Calculated properties

Crystal & Space group & Case & Method & Remark & Result \\
\hline
ordered Mg1.5Cd0.5SnO4 & Imm2, orthorhombic & nitrogen replacing oxygen (NO) (next to 1 Cd, 2 Mg and 1 Sn), 1 in every 16 substituted & EV93 & doubtful & calculated maximum gap around the Fermi energy 0.741 eV \\
Ba2TiSnO6 & Pmm2, orthorhombic & sulfur replacing oxygen (SO) (site 1 of 5), 1 in every 24 substituted & LC-ωPBE & - & calculated maximum gap around the Fermi energy 8.152 eV; calculated energy separation between the highest filled and lowest empty states 8.152 eV \\
Pb3CdSn2S6 & P-1, triclinic & neutral cadmium on the tin site (CdSn), cell size N_atoms = 36 & TPSSh & doubtful: the k-points may have missed a band edge, or a crossing of bands & calculated maximum gap around the Fermi energy 0.807 eV; calculated energy separation between the highest filled and lowest empty states 0.807 eV \\
ordered In0.5Al0.5As0.5Sb0.5 & Pm, monoclinic & - & LDA & - & calculated maximum gap around the Fermi energy 0.285 eV; calculated energy separation between the highest filled and lowest empty states 0.285 eV \\